{"formula": "Mo₂Sr₃O₅I₂", "sg": "I4/mmm", "xc": "r2SCAN", "ΔEf [eV per atom]": -2.2}
{"formula": "K2PtAs2Se6", "sg": "P-3", "xc": "r2SCAN+rVV10", "theoretical density [g/cm^3]": 5.08, "energy relative to competing phases [meV/atom]": 20, "crystal binding energy relative to isolated atoms [eV per atom]": 3.37}
{"formula": "RhSr₂H₅", "sg": "I4mm", "xc": "DD-r2SCANH with spin-orbit coupling", "lowest direct band-to-band transition energy minus band gap in DD-r2SCANH [eV]": 0.12}
{"formula": "CsFeVO4", "sg": "I-4", "xc": "r2SCAN", "mean atomic volume [Å³ per atom]": 20}